Computed values

Ca3Al2As4 [C2/c] / r2SCAN / mean distance from Al to its 4 nearest neighbours: 2.470 Å
Lu3SeS2 [P-3m1] / r2SCAN+SOC / density of states within about 0.2 eV of the Fermi level: 0.430 states/eV per atom
KAgZrF6 [P312] / HSE12+SOC / lowest optical phonon at the zone centre (negative if imaginary): 26.76 cm⁻¹
HfTiZrSn [P4mm] / PBEsol+DMFT / largest lasting moment of a d shell in the paramagnet: 0.277 μB / largest instantaneous moment of a d shell: 1.674 μB / mass enhancement of the quasiparticles: 1.098